{"formula": "La2InGe3Al4", "sg": "Amm2, #38", "xc": "GGA-PBEsol", "density [g cm⁻³]": 5.692, "avg. NN distance r_NN [Å]": 2.750, "unit-cell edge length a [Å]": 5.992, "unit-cell edge length b [Å]": 6.010, "lattice constant c [Å]": 11.64, "mean distance d_avg of the 5 nearest atoms from the Ge site [Å]": 2.628}
{"formula": "ZnCd5S4Se2", "sg": "Cm", "xc": "optB88-vdW", "electron band mass [m₀]": 0.10}